tetragonal CoCu3Sc4 (space group P4/mmm, No. 123) by HSE06 → volume 17.2 Å³/atom
rhombohedral Ga4In3P3Sb4 (space group R3m, No. 160) by r2SCAN → volume 27.6 Å³/atom